Compound  Case  Functional  Bond length from Mo to the ligand's phosphoryl O [Å]  Shortest Mo–OH2 bond length [Å]  Longest Mo–OH2 bond length [Å]
Mo(H₂PO₄)(H₂O)₅²⁺ (aq)  octahedral, quartet, ligand bound by 1 phosphoryl O, protonated at phosphoryl O ×2; ligand, in any protonation state: phosphate  B3LYP-D4/C-PCM with no outer waters  2.070  2.141  2.158